Computed values

Compound & Symmetry & System & Functional & Remark & Result \\
\hline
C$_{6}$H$_{23}$N$_{3}$NiO$_{7}$S & P$\bar{1}$ & - & vdW-DF-cx & - & magnetic moment 0.05 μB per atom \\
LaBi2O4Cl & P4/mmm & +1% biaxial strain in the (001) plane & r²SCAN & - & conduction-band effective mass 0.30 mₑ \\
LiMnSbO & Pmma & - & r²SCAN & - & E$_{f}$ -1.24 eV per atom \\
InAlTeS2 & Cm & - & LDA & - & calculated band gap 0.26 eV \\
CuPtF$_{6}$ & P$\bar{3}$1c & - & GGA-PBEsol & - & density of states N(E) averaged over approximately E$_{F}$ ± 0.4 eV 0.401 states/eV per atom; spin polarization P close to the Fermi level -79.42 %; largest atomic spin magnetic moment 0.668 μB \\
IrAsTe & Pmn2$_{1}$ & - & MACE-MPA-0 (machine-learned potential) & - & E$_{f}$ -0.43 eV per atom \\
Ba$_{4}$Zr$_{3}$O$_{10}$ & I4/mmm & under 4 GPa & GGA-PBEsol & doubtful & m$_{h}$* (harmonic average over directions) 1.543 mₑ \\
Mg$_{2}$Zn$_{2}$Se$_{3}$Te & P3m1 & - & PBEsol0 & - & calculated lowest direct bandgap 2.228 eV \\